Q: What does RPBE give for interstitial O solute atom at the Σ27 asymmetric grain boundary of bcc Mo, (1 -4 1)/(-11 -4 5), 35.4° (number 46 of 87 candidate sites, most stable first, ranked by a machine-learned force field, solute areal density 0.79 nm⁻²) (remark: not checked against measurements; the solute changed the boundary's structure)?
A: The solute segregation energy with respect to the most stable solute site in bulk Mo (negative for attraction) is -1.62 eV.